DFT results

When the gas-phase silylation MoHCp(CO)3 + SiH4 → MoH(SiH3)(CO)3 + CpH is calculated with r2SCAN-D4//ωB97X-D3(BJ) (remark: not checked against measurements; the saddle lies below the separated products; a lower saddle may exist), the activation enthalpy at 298 K (from separated reactants, singlet path) is 199.0 kJ/mol.
We ran r2SCAN+rVV10 with HSE06 band edges + a hydrogenic model with r2SCAN's band mass on a Zn$_{Al}$ center in ordered Ga$_{0.5}$Al$_{0.5}$Sb (space group P$\bar{4}$m2) (atomically ordered alloy, growth limit most favourable to defect formation, zinc and aluminum chemical potentials of 0 and -0.37 eV, respectively, measured from the elements) (remark: not checked against measurements) and found that its formation energy with Fermi level at valence band top (charge 0) is 0.52 eV.
We ran r2SCAN with half a core hole on an O atom (neighbours Ga at 1.87 Å (which has 4 O), Zn at 1.95 Å (4 O), In at 2.07 Å (4 O); 3.2 Å from the defect) at an O vacancy (charge +2; the missing O was bonded to 1 In and 2 Ga; nearest metals In at 1.9 Å, Ga at 2.2 Å, Ga at 2.7 Å, Ga at 3.4 Å and Ga at 3.5 Å) in amorphous In-Ga-Zn oxide (In:Ga:Zn = 3:2:1) (1 eV broadening, energy scale calibrated to ZnO's measured peak) (remark: such values missed their lab check; a learned potential made the glass; includes a lasting rearrangement of the glass) and found that its onset of the O K-edge absorption (where the cross-section reaches 0.25 Mb) is 532.30 eV, its centroid of the O K-edge absorption (over 528 to 548 eV) is 538.67 eV, its peak energy of the O K-edge absorption (1st of 3 peaks) is 535.3 eV, its peak energy of the O K-edge absorption (2nd of 3 peaks) is 544.4 eV and its peak energy of the O K-edge absorption (3rd of 3 peaks) is 547.3 eV.
We ran rev-vdW-DF2 on r2SCAN+rVV10 geometries on isolated Cs atom on substrate-free 1T-HfSe$_{2}$ single layer with a cross-layer Se vacancy pair on nearest-neighbour top and bottom sites (remark: not checked against measurements; the empty opening is metastable) and found that its barrier to pass through the sheet from where it lands is 2.78 eV.
When the reaction Al(CH3CH(CH2)CH3)3* → Al(CH3CH(CH2)CH3)2* + CH3CH(CH2)CH3* on Al-terminated RuAl(100) precovered with 1.2 dmbd per nm² (1.61 nm² cell, dmbd: 2,3-dimethylbutadiene) is calculated with optB88-vdW//rev-vdW-DF2 (remark: the same calculation in rev-vdW-DF2 missed its lab check on clean surfaces' barriers; the clean surface was searched harder than the layer; it binds differently on the clean surface), the energy of the transition state less that on the clean surface, both relative to the gas is 0.99 eV.
When Y diffusion by exchange with a vacancy in TaC (space group Fm$\bar{3}$m) (Ta-site substitutional–vacancy pair, vacancy also on the Ta site) is calculated with r2SCAN meta-GGA, the Bader charge of Y (in the lowest state) is 1.73 e, the magnetic moment of Y (in the lowest state) is 0 μB, the relaxation volume (in the lowest state) is 4.6 Å³ and the shortest Y-C distance (in the lowest state) is 2.33 Å.
When diffusion of the Ti self-interstitial along the coincidence interface of C54 TiSi2(001) with Ru(0001) (matched at 1:3 surface cells, rotated by 29.9°, Ru strained by 2% and 1.4%, with a the shortest axis and c the longest) is calculated with DFT (PBEsol) (remark: the same calculation in r2SCAN missed its lab check; an idealized interface; metastable, as the host can rebuild around the defect; the defect's lowest form includes an antisite, and might come apart; a path might leave an antisite behind), the migration barrier in the easiest direction minus the bulk's, plus the segregation energy is 0.47 eV.
We ran rev-vdW-DF2 on r2SCAN+rVV10 geometries on one Cd atom on free-standing monolayer 1T-HfSe2 with one Se vacancy in the upper face (remark: the same calculation in r2SCAN+rVV10 missed its lab check) and found that its binding energy (at its deepest site, against the free atom, positive if bound) is 1.05 eV, its energy relative to the free atom (at the transition state for passing through) is 1.87 eV, its energy relative to an adatom on the pristine sheet (at its deepest site) is -0.87 eV and its energy relative to an adatom on the pristine sheet (at the transition state for passing through) is 2.05 eV.
When a H$_{i}$-Cl$_{S}$ pair in zincblende ZnS (space group F$\bar{4}$3m) (charge 0, C2v symmetry, local vibrational mode: the 2nd highest of 4, a bend or wag of H across its bonds to Zn and Zn) is calculated with r2SCAN meta-GGA, the share of the mode's kinetic energy (on the defect's H) is 0.97, the share of the mode's kinetic energy (on the defect's Cl) is 0.02 and the angle of the motion from a ⟨100⟩ direction (for the defect's H) is 0 degrees.
We ran r2SCAN meta-GGA on Ni2Al3 (space group P-3m1) (D513 structure, in tension along [2-1-10], other stresses relaxed) and found that its transverse strain (perpendicular to the load and to [01-10], at 1% tensile strain) is -0.1 %, its transverse strain (perpendicular to the load and to [01-10], at 2.5% tensile strain) is -0.3 %, its transverse strain (perpendicular to the load and to [01-10], at 5% tensile strain) is -0.7 %, its transverse strain (perpendicular to the load and to [01-10], at 7.5% tensile strain) is -1.0 %, its transverse strain (perpendicular to the load and to [01-10], at 10% tensile strain) is -1.3 % and its transverse strain (perpendicular to the load and to [01-10], at 12.5% tensile strain) is -1.4 %.
We ran r2SCAN meta-GGA on W migration by the vacancy mechanism in Al (space group Fm-3m) (on Al's site, paired with a vacancy of Al) and found that its Bader charge of W (at the transition state) is -2.50 e, its magnetic moment of W (at the transition state) is 0 μB, its relaxation volume (at the transition state) is -6.1 Å³ and its shortest W-Al distance (at the transition state) is 2.58 Å.
We ran r2SCAN+rVV10 on rescaled rev-vdW-DF2 geometries on outward diffusion of F at the Rh(110) surface (1.6 F atoms/nm², from its most stable site up to 2.15 Å deep to that on the surface) (remark: not checked against measurements; a host atom moved far off its site; the saddle leads to a state with a displaced host atom) and found that its overall barrier (without zero-point energy) is 0.46 eV.